| crystal | symmetry | system | functional | remark | result |
|---|---|---|---|---|---|
| CoSi | P2₁3 | unsupported 1.31-nm-thick nanosheet with (100) faces, made, 24 atomic layers, both faces Co/Si-terminated and cut 0.87 Å above the next Co/Si layer, 300 K, current along the less conductive in-plane <100> axis | PBEsol + non-self-consistent spin-orbit coupling on rescaled r2SCAN geometries | not checked against measurements; functionals differ widely on its moments | G_ball/W 4.03 G₀/nm; ballistic conductance per unit cross-sectional area 0.237 ×10¹⁵ S/m²; bulk-normalized ballistic conductance per area 3.19; bulk-normalized conductivity (CRTA, same τ as bulk) 2.79 |
| formation of the C₂F₃⁺/I⁻ ion pair in electron collisions with free C₂F₃I molecules | - | parent molecule: trifluoroiodoethylene | r2SCAN-D4//ωB97X-D3(BJ) | not checked against measurements; a ground state's spin is unsure | Eth (thermochemical, 0 K) 9.48 eV |
| monoclinic HfO2 | P21/c | Zr on Hf's site, neutral, 1e20 defects/cm³ | HSE06 (partly with r2SCAN force constants) + T-matrix and Boltzmann transport | the same calculation in r2SCAN missed its lab check; the host's anharmonic force constants fit less well than usual | mean rate of pure mass-difference scattering of phonons by defects at 1.5 THz 0.26 ns⁻¹; mean rate of pure mass-difference scattering of phonons by defects at 2 THz 0.88 ns⁻¹; mean rate of pure mass-difference scattering of phonons by defects at 3 THz 6.2 ns⁻¹; mean rate of pure mass-difference scattering of phonons by defects at 4 THz 25 ns⁻¹; mean rate of pure mass-difference scattering of phonons by defects at 6 THz 37 ns⁻¹; mean rate of pure mass-difference scattering of phonons by defects at 8 THz 48 ns⁻¹ |
| bare CoSi2(111), ending in a Si-Co-Si trilayer | - | surface Si atom (bonded to 3 Co and 3 Si, and to Cl of the adsorbate; 0.1 Å below the adsorbate-free surface's top heavy atom) beside reacted SiMeCl3 (split into CH3Cl2Si (on Co and Si) and Cl (on Co and Si)), coverage 0.91 per nm² | r2SCAN on r2SCAN+rVV10 geometries | other products may be lower | ground-state q_Bader(Si) 0.91 e; q_Bader(Si) with the core hole (hole charge included) -0.03 e |
| 3C-SiC | F-43m | interstitial N | DD-RSH-CAM | a lower state may be missing; this method missed its lab check | maximum stable charge state 2 e |
| gas-phase dissociative electron attachment e⁻ + Al(Me-amd) → Al + Me-amd⁻ | - | Me-amd: N,N'-dimethylacetamidinato | ωB97M-V//ωB97X-D3(BJ) | not checked against measurements | Eth (thermochemical, 0 K) 2.72 eV |
| InP | F-43m | C replacing In at the coherent twin interface with (111) twin plane, a rotation twin, charge +1 | r2SCAN (VASP) | - | net atomic charge of C from Bader analysis, site nearest the fault plane -0.9 e; distance from C on the site closest to the fault plane to its nearest P neighbor 1.991 Å; off-site shift Δr(C) at the site closest to the fault 0.02 Å; Bader charge of C far from the fault -0.9 e; shortest C–P bond length far from the fault 1.987 Å; C off-site displacement (far from the fault plane) 0.01 Å |
| 3R-stacked bilayer MoSe₂ (AbA BcB) | - | sites lettered from the bottom, anions in capitals, doped by two symmetric gates, carriers at 300 K, atoms held fixed | r2SCAN+rVV10 | not checked against measurements; rough if the carriers fill a light pocket | EF − EV at p = 3×10¹³ cm⁻² -51 meV; EF − EV at p = 1×10¹³ cm⁻² 1 meV; EF − EV at p = 0.3×10¹³ cm⁻² 39 meV; Fermi energy minus conduction-band-edge energy for a 2D electron concentration of 0.3×10¹³ cm⁻² -64 meV; Fermi energy minus conduction-band-edge energy for a 2D electron concentration of 1×10¹³ cm⁻² -37 meV; Fermi energy minus conduction-band-edge energy for a 2D electron concentration of 3×10¹³ cm⁻² -14 meV |
| reaction HMe-amd* → Me-amd* + H* on Rh(111) | - | HMe-amd: N,N'-dimethylacetamidine, Me-amd: N,N'-dimethylacetamidinate | r2SCAN+rVV10//rev-vdW-DF2 | the same calculation in rev-vdW-DF2 missed its lab check; the slab's lower magnetic state isn't used | intrinsic activation energy of the surface step, from the adsorbed reactant 0.78 eV; ETS − E(gas-phase reactant) -1.62 eV |
| gaseous Zn(OH)2⁻ | - | doublet, anion of: dihydroxozinc | ωB97X-D3(BJ) | - | zero-point energy EZP 0.669 eV; lowest harmonic vibrational frequency 121 cm⁻¹; maximum harmonic vibrational wavenumber 3886 cm⁻¹ |
| Si | - | As(Si), charge +1, no free-carrier scattering, 1e20 defects/cm³ | PBEsol (partly with r2SCAN force constants) + T-matrix and Boltzmann transport | the same calculation in r2SCAN missed its lab check on dopants that give free carriers | thermal conductivity (lattice part, 200 K) 131 W m-1 K-1; thermal conductivity (lattice part, 400 K) 63.6 W m-1 K-1; thermal conductivity (lattice part, 600 K) 42.4 W m-1 K-1 |
| gas-phase reaction SiFCl3 → SiCl3 + F | - | - | a collision-limit estimate on PBE0-D3(BJ) | not checked against measurements | upper limit of log10 k∞ (k∞ in s⁻¹) at 200 °C -50.1; upper limit of log10 k∞ (k∞ in s⁻¹) at 300 °C -38.3; upper limit of log10 k∞ (k∞ in s⁻¹) at 400 °C -30.0 |
| the gas-phase reaction SiCl(CH3)3 + Si(CH3)(OSiH3)3 → Si(CH3)4 + SiCl(OSiH3)3 | - | second reactant: a molecular model of a methyl; surface modeled: a low-k organosilicate | r2SCAN-D4//ωB97X-D3(BJ) | not checked against measurements | enthalpy change of the reaction at 298 K 21.4 kJ mol⁻¹ |
| ZrO₂ in the monoclinic P21/c phase with cation-site fractions of 6.25% Gd and 3.12% Si and a compensating O-site vacancy fraction of 1.56% | - | stress-free, one quasi-random Zr29Gd2SiO63 cell | r2SCAN | not checked against measurements | orientationally averaged ε∞ 4.70 |
| Sc₉Ni₅Ge₈ | Immm | r2SCAN structure, axes a < b < c | r2SCAN | - | ballistic conductance per unit area across the (001) plane 0.149 ×10¹⁵ S/m²; ballistic conductance per unit area across the (100) plane 0.421 ×10¹⁵ S/m²; ballistic conductance per unit area across the (010) plane 0.227 ×10¹⁵ S/m²; ballistic conductance per unit area across the (110) plane 0.397 ×10¹⁵ S/m²; ballistic conductance per unit area across the (101) plane 0.415 ×10¹⁵ S/m²; ballistic conductance per unit area across the (011) plane 0.222 ×10¹⁵ S/m² |
| amorphous SiO2 with 4.1 OH per nm² | - | etch step (*O)3SiF + ClF3(g) → (*O)2SiF2 + *OClF2 (ClF3 breaking the Si-O back bond), at the Si that starts bonded to F at 1.59, O at 1.60, O at 1.61 and O at 1.63 Å, whose 1.63 Å bond breaks, 1.45 nm² cell | transition-state theory on HSE06-D3(BJ)//r2SCAN+rVV10 with a ωB97M-V cluster correction | r2SCAN+rVV10 missed its lab check on barriers; a lower path may exist; one patch of a glass that a learned potential made; one site of one small amorphous model; the reference surface relaxed to a lower form; the surface is metastable, as it has a lower form | log10(r/s⁻¹) for barrier crossing per vacant site from the gas at 1 Torr and 25 °C -7.8; log10(r/s⁻¹) for barrier crossing per vacant site from the gas at 1 Torr and 250 °C -4.2; log10(r/s⁻¹) for barrier crossing per vacant site from the gas at 1 Torr and 600 °C -2.1; log10 of the rate constant in s⁻¹ for passage from the adsorbed state through the TS at 25 °C -4.8; log10 of the rate constant in s⁻¹ for passage from the adsorbed state through the TS at 250 °C 2.5; log10 of the rate constant in s⁻¹ for passage from the adsorbed state through the TS at 600 °C 6.4 |
| InGaZnO₄ with an amorphous structure | - | O atom (bonded to 1 Ga and 3 Zn at 1.84 to 2.05 Å), defect-free, quenched sample 8 | LAK on r2SCAN geometries | such values missed their lab check; a learned potential made the glass | ¹⁷O quadrupole coupling constant (C_Q) -2.35 MHz |
| a-SiC:H (42 at.% H, Si₄₀C₄₄H₆₀) | - | one triplet O2 molecule | r2SCAN on r2SCAN+rVV10 geometries | not checked against measurements; the glass is a bond-switching model; the search can miss sites where the gas takes an electron or reacts | solution energy E_sol at the lowest-energy site (gas-phase reference, negative = bound, median over 5 simulation cells) 0.10 eV |
| amorphous MoO₃, OH coverage 4.1 nm⁻² (native MoOx model) | - | reaction O-H* + HfCl4 → O-HfCl3* + HCl, 1.46 nm² cell, gas at 10 Pa | transition-state theory on rev-vdW-DF2//r2SCAN+rVV10 | this method missed its lab check on sticking probabilities; one patch of a glass that a learned potential made | Arrhenius activation energy at 250 °C, relative to the adsorbed state 0.23 eV; log10 of the rate constant from the adsorbed state in s⁻¹ at 250 °C 10.4; log10(k_rev/s⁻¹) at 250 °C 11.5; log10 of the reaction probability per surface collision at 250 °C -0.4 |
| ZnEt2 on the adsorbate-free Al(111) surface | - | coverage 0.91 per nm², intact | rev-vdW-DF2 | the same calculation in r2SCAN+rVV10 missed its lab check; at best metastable, as a reacted form is lower in r2SCAN+rVV10 | adsorption energy (negative if bound) -0.64 eV |
| bilayer of H-MoSTe (Te-Mo-S from the bottom) on MoSe2 midway between AbA BaB and AbA CbC stacking | - | sites lettered from the bottom, anions in capitals, strained to a common lattice | LDA | not checked against measurements | energy difference ΔE with respect to the AbA BaB stacking order 42.83 meV per unit cell; perpendicular distance between facing atomic planes of neighbouring layers 3.437 Å; change in electrostatic potential from the bottom vacuum to the top vacuum -1259.4 mV |
| isolated neutral Sr–Os diatomic system | - | lowest electronic state found, classical scattering by the repulsive part of the potential, by centre-of-mass energy | scalar-relativistic ωB97M-V | not checked against measurements | momentum-transport cross section for collisions at 100 eV 4.88 Å²; momentum-transport cross section for collisions at 300 eV 3.25 Å²; momentum-transport cross section for collisions at 1000 eV 1.89 Å²; momentum-transport cross section for collisions at 3000 eV 1.04 Å² |
| dimerized (100) face of Si₀.₅Ge₀.₅ (2×1 reconstruction, every dimer atom singly H-terminated) | - | reaction Ge-H* + SiHCl3 → Ge-Cl* + SiH2Cl2, 1.22 nm² cell, gas at 10 Pa | transition-state theory on HSE06-D3(BJ)//r2SCAN+rVV10 | r2SCAN+rVV10 missed its lab check on sticking probabilities; one random arrangement of the alloy | Arrhenius activation energy at 250 °C, relative to the adsorbed state 1.40 eV; log10 of the rate constant from the adsorbed state in s⁻¹ at 250 °C -1.1; log10(k_rev/s⁻¹) at 250 °C 0.9; log10 of the reaction probability per surface collision at 250 °C -13.4 |
| H-covered Ge(001)-2×1, strained by −1.5% in its plane | - | reaction H* + H* → H2(g) (recombinative desorption) with one atom from each of two neighbouring top atoms that aren't dimerised (GeH-H and GeH-H), 2.48 nm² cell | r2SCAN+rVV10 | not checked against measurements | ΔE_rxn (separated products) -0.04 eV; pre-desorption reaction energy (to adsorbed products) -0.05 eV; ΔE_des of the gaseous product 0.01 eV |